First-principles data

We ran optB88-vdW//rev-vdW-DF2 on the step in which adsorbed NH3 and adsorbed O react to give adsorbed NH2 and adsorbed OH on Rh(111) (remark: the same calculation in rev-vdW-DF2 missed its lab check; a lower minimum lies just before the saddle) and found that its Ea relative to separately adsorbed reactants is 1.03 eV.
We ran ωB97M-V//ωB97X-D3(BJ) on gaseous MoO2(OMe)2 (name: dimethoxodioxomolybdenum) and found that its Mo 4d weight in the excess-electron MO of the relaxed anion is 64 %, its O 2p weight in the excess-electron MO of the relaxed anion is 24 %, its portion of the geometry-optimised anion's extra-electron orbital falling outside the shells occupied in the free atoms is 5 % and its RMS radius of the excess-electron orbital in the relaxed anion is 1.5 Å.
We ran ωB97M-V//r2SCAN+rVV10 on the reaction Cd* + 2 F* + 2 Al(CH3)3(g) → Cd vacancy + Cd(CH3)2(g) + 2 AlF(CH3)2(g) at a top Cd atom (originally bonded to 7 F) on (111) facet of CdF2 (1.50 nm² slab cell) (remark: r2SCAN+rVV10 missed its lab check on which materials etch) and found that its overall energy of reaction per atom etched is 1.86 eV.
When fluorite-type YH2 (relaxed using the r2SCAN functional) is calculated with r2SCAN+SOC + Boltzmann transport with a constant mean free path (remark: the same calculation in r2SCAN missed its lab check), the ordinary RH (295 K, B → 0) is 0.129 ×10⁻¹⁰ m³/C.
When a C dangling bond (backed by three Si) near the interface of nitrided SiO2 on the polar faces of 4H-SiC (0.9 Å into the 4H-SiC from interface 2, the C face, (000-1), of 4H-SiC against nitrided SiO2, total charge 0, reaction: C• + H2 → C-H + H) is calculated with HSE06 hybrid DFT (remark: one path at one site in one model; this method missed its lab check), the forward activation energy is 0.13 eV, the Ea,rev is 0.12 eV and the reaction energy ΔEr (EFS − EIS) is 0.00 eV.
When MoOCl3* + SiH3* → MoOCl2* + SiH3Cl* on Mo(110) is calculated with RPBE//rev-vdW-DF2 (remark: this method puts whole depositions too far uphill), the surface reaction energy ΔE, each adsorbate in its own cell is 0.18 eV.
We ran PBE0-D3(BJ)//ωB97X-D3(BJ) on gaseous SbCl2(NCO) (name: dichloro(isocyanato)antimony) (remark: not checked against measurements) and found that its vertical IP is 10.69 eV, its first adiabatic ionization energy is 10.09 eV, its EA_vert is 0.55 eV, its adiabatic electron affinity Eea is 1.97 eV and its anion VDE is 3.58 eV.
We ran rev-vdW-DF2 on O in place of one N atom 2.4 Å below the N-terminated ε-TaN(10-11) surface (remark: metastable, as the impurity lies lower away from the site) and found that its O height above the topmost atoms of the clean surface is -2.37 Å, its off-centre displacement of the oxygen atom is 0.02 Å, its distance from the oxygen atom to its nearest tantalum neighbor is 2.05 Å, its O Bader charge is -1.29 e and its largest shift in a host atom's position is 0.06 Å.
We ran rev-vdW-DF2 on Al(CH3CH(CH2)CH3)2F → Al(CH3CH(CH2)CH3)F + CH3CH(CH2)CH3 (all species adsorbed, Al3Ta(110), Al termination) (remark: this method missed its lab check) and found that its barrier height from the adsorbed reactant to the transition state is 0.56 eV and its energy of the activated complex relative to the reactant in the gas phase is -1.36 eV.
We ran harmonic transition-state theory on RPBE//rev-vdW-DF2 on the elementary step C2H4* → CH2CH* + H* on CH-covered Ru(0001) with 9.8 preadsorbed CH per nm² (slab cell with a surface area of 1.02 nm²) (remark: any barrier to entering the layer is left out) and found that its log10 of the probability of reaction per impinging gas molecule at 300 °C, provided the layer does not block it is -8.6.
When an In atom (neighbours O at 2.08, 2.08, 2.16 and 2.29 Å; H at 1.81 Å; nearest metal In at 2.99 Å; 1.81 Å from the defect) at an O vacancy holding one H (charge 0; as H on metal; the missing O was bonded to 3 In; nearest metals In at 1.7 Å, Zn at 2.4 Å, In at 2.5 Å, Zn at 2.5 Å and Zn at 3.2 Å) in indium zinc oxide (amorphous, 2 In per 1 Zn) is calculated with r2SCAN meta-GGA (remark: not checked against measurements; a learned potential made the glass; the structure isn't a minimum in HSE06; it may ionize in a larger cell; this method's Ga and In couplings were 30 to 70% too small in two measured radicals; the isotropic part lacks core polarization; this form is never the stable one in HSE06), the ¹¹⁵In isotropic hyperfine coupling constant is -143 MHz, the ¹¹⁵In hyperfine coupling tensor principal component (smallest in magnitude) is -124 MHz, the ¹¹⁵In hyperfine interaction along the principal axis of second-strongest coupling is -150 MHz and the ¹¹⁵In hyperfine interaction along the principal axis of strongest coupling is -156 MHz.
When Cu on Sn's site in α-SnO (P4/nmm) is calculated with HSE06 hybrid DFT (remark: a lower state may be missing; a further charge may be stable; this method missed its lab check), the highest stable charge state is 0.00 e and the minimum stable charge state is -1 e.